Calculated properties

When vanadium substituting for Ga in Ga3O7P in R3m (in the growth that favours it most) is calculated with r²SCAN with HSE06 band edges, the formation energy with Fermi level in mid gap is -0.18 eV.
We ran r2SCAN on HfInIrMg in P4mm and found that its energy above hull is 59 meV/atom, its cohesive energy is 4.94 eV/atom, its states at Fermi level is 0.20 per eV per atom, its unenhanced Sommerfeld coefficient is 1.88 mJ/(mol K²) and its density is 11.23 g/cm³.
We ran r²SCAN+SOC on CoNiPtRh in I-4m2 and found that its orbital moments (spins along a, Rh) is 0.062 μB and its orbital moments (spins along a, Pt) is 0.133 μB.
We ran r²SCAN+rVV10 on Cl2OY2 in C2/m and found that its volume is 23.2 Å³ per atom.
When BiY5Zn2 in I4/mcm is calculated with r2SCAN, the Curie Weiss temperature is 6.3 K.
When Ca2Ga4IrNi3 in P-4m2 is calculated with r2SCAN, the field gradient Vzz (Ir) is 15.6 ×10²¹ V/m² and the field gradient's asymmetry (Ir) is 0.00.
When C10H8MnN6O4S2 in P-1 is calculated with r²SCAN+SOC, the magnetic anisotropy constant is 0.014 MJ/m³ and the magnetic anisotropy energy is 0.030 meV per magnetic atom.
We ran r²SCAN+U on O12SbTl2U3 in C2/m and found that its energy above hull is 36 meV/atom.